Computed values

Compound  Symmetry  Case  Functional  Remark  Result
a free-standing (110) film of 6 cation layers cut from tetragonal (P42/nmc) Hf0.5Zr0.5O2  -  indexed on a 3.6 × 3.6 × 5.2 Å cell, Hf and Zr in alternate planes, at +3% biaxial strain, bare, held to its symmetry  r2SCAN+rVV10  not checked against measurements; keeps its phase only while its symmetry is held  γ_surf (mean of both faces, relative to the equally strained crystal) 2.4 J/m2; energy relative to the unstrained bulk monoclinic (P21/c) phase 852.1 meV per cation; excess energy over the most stable geometry identified for the same slab 260 meV per cation; absolute value of the vacuum-level discontinuity across the film 0.00 eV
freestanding (110)-oriented HfO2 thin film 8 cation layers thick, cut from the ferroelectric orthorhombic Pca2_1 phase  -  polar axis along c, 3 HCl adsorbed on each surface per 36 Å² cell  LDA on r2SCAN+rVV10 geometries  not checked against measurements  γ_surf (mean of both faces, relative to the crystal and free HCl at 0 K) -0.6 J/m2; excess energy over the bulk monoclinic (P21/c) polymorph and free HCl molecules at 0 K -120.9 meV per cation; parent-crystal ΔE vs. bulk monoclinic (P21/c) 48.6 meV per cation; adsorption energy per HCl relative to the bare film (negative if favorable) -1.874 eV
free-standing (100) slab of monoclinic (P21/c) ZrO2 with 2 cation layers  -  before adsorption  r2SCAN+rVV10  not checked against measurements  γ_surf (mean of both faces) 1.8 J/m2; ΔE vs. bulk monoclinic (P21/c) 1562.3 meV per cation; absolute value of the vacuum-level discontinuity across the film 0.00 eV
TiN  Fm-3m  (7 -1 1) surface, unreconstructed, vicinal to (100), lowest-energy edge termination in PBEsol at midway chemical potentials, whose least coordinated atom is N with 3 neighbours, with 0.5 more N atoms per period than the crystal and its terraces would have  RPBE on rescaled PBEsol geometries  not checked against measurements  γ_surf (chemical potentials midway between the pure elements' limits) 1.4 J/m2
unsupported ultrathin film of rutile-phase TiO2 (P42/mnm) consisting of 6 cation planes parallel to (101)  -  before adsorption  r2SCAN+rVV10  not checked against measurements  γ_surf (mean of both faces) 1.5 J/m2; absolute value of the vacuum-level discontinuity across the film 0.01 eV
unsupported (010) thin film of β-phase (C2/m) Ga2O3 with a thickness of 5 cation layers  -  pristine surface, indexed using lattice parameters 12.2, 3.0 and 5.8 Å  LDA on r2SCAN+rVV10 geometries  not checked against measurements; it may have no barrier to the lower form; only metastable  γ_surf (mean of both faces) 1.8 J/m2; energy relative to the bulk β (C2/m) phase 784.6 meV per cation; absolute value of the vacuum-level discontinuity across the film 0.73 eV
substrate-free film of 6 cation layers cut parallel to (110) from crystalline SnO2 of the α-PbO2 structure type (Pbcn)  -  pristine surface, indexed using lattice parameters 4.7, 5.7 and 5.2 Å  one-shot HSE06 on r2SCAN+rVV10 orbitals and geometries  not checked against measurements  γ_surf (mean of both faces) 1.4 J/m2; E − E_bulk(rutile, P42/mnm) 343.0 meV per cation; E_rel of the parent bulk (ref. bulk rutile, P42/mnm) 59.5 meV per cation
TaSi2(10-12)  #181  outer planes as cut: Ta/Ta/Si/Si at depths of 0.0/0.4/0.5/0.8 Å  r2SCAN+rVV10//rev-vdW-DF2  not checked against measurements; the surface reconstructs far from this termination  γ_surf (at mid-range chemical potentials) 3.1 J/m2
NiSi(1 0 1)  #62  outer planes as cut: Ni/Ni/Ni/Ni at depths of 0.0/0.1/1.4/1.5 Å, axes: 5.2 × 3.4 × 5.6 Å  RPBE//rev-vdW-DF2  not checked against measurements  γ_surf (at mid-range chemical potentials) 3.0 J/m2
unsupported GaN(100) film (NaCl structure, Fm-3m, 4 cation layers)  -  before adsorption  HSE06 on r2SCAN+rVV10 geometries  not checked against measurements  γ_surf (mean of both faces) 1.0 J/m2; energy above the bulk wurtzite phase (P63mc) 1251.5 meV per cation; energy of the crystal that it was cut from relative to the bulk wurtzite (P63mc) phase 967.8 meV per cation; absolute value of the vacuum-level discontinuity across the film 0.01 eV
unsupported (11-20) nanosheet of 8 cation layers taken from the wurtzite polymorph of AlN (P6_3mc)  -  before adsorption  LDA on r2SCAN+rVV10 geometries  not checked against measurements  γ_surf (mean of both faces) 2.6 J/m2; energy above the bulk wurtzite phase (P63mc) 537.6 meV per cation; absolute value of the vacuum-level discontinuity across the film 0.01 eV
Ru  P63/mmc  (20-21) surface, unreconstructed, terrace ending in a close pair of planes, vicinal to (10-10), second lowest-energy edge termination in PBEsol, whose least coordinated atom is Ru with 6 neighbours  r2SCAN+rVV10 on rescaled PBEsol geometries  not checked against measurements  γ_surf 3.9 J/m2